Crystal & Symmetry & System & Theory & First-shell Cd bond distance (max.) [angstrom] & (001) out-of-plane strain [%] \\
\hline
La$_{4}$Co$_{2}$ZnCd$_{2}$ intermetallic & Pm & (001) in-plane biaxial strain of +1.5% & r²SCAN & 3.519 & -1.634 \\